According to DFT (PBEsol), HIrSSe (space group R3m) has a reciprocal of the direction-averaged inverse hole effective mass of 1.024 m_0, a Voigt–Reuss–Hill shear modulus of 19.19 GPa, a Young's modulus E in the Hill approximation of 51.50 GPa, a second-order elastic constant C11 of 163.1 GPa and a second-order elastic constant C12 of 56.52 GPa.
At the r2SCAN+D3(BJ) level, Bi₂RaO₆ (space group P3̄1m) shows a reciprocal of the direction-averaged inverse hole effective mass of 1.750 m_0.